1. AgScSnS4 (space group Imma), electrons: HSE06+SOC Seebeck coefficient at 600 K and a carrier concentration of 1e+18 cm⁻³ -401 μV K⁻¹, Seebeck coefficient at 600 K and a carrier concentration of 1e+19 cm⁻³ -213 μV K⁻¹, Seebeck coefficient at 600 K and a carrier concentration of 1e+20 cm⁻³ -78 μV K⁻¹
2. BFH<sub>4</sub>NO<sub>4</sub>P (space group P2<sub>1</sub>3, #198), valence-band holes: HSE06+SOC (remark: The holes are so heavy that they may hop rather than move in bands, which the calculation assumes) Seebeck coefficient at 600 K and a carrier concentration of 1e+18 cm⁻³ 844 μV K⁻¹, Seebeck coefficient at 600 K and a carrier concentration of 1e+19 cm⁻³ 646 μV K⁻¹, Seebeck coefficient at 600 K and a carrier concentration of 1e+20 cm⁻³ 447 μV K⁻¹, Seebeck coefficient at 600 K and a carrier concentration of 1e+21 cm⁻³ 246 μV K⁻¹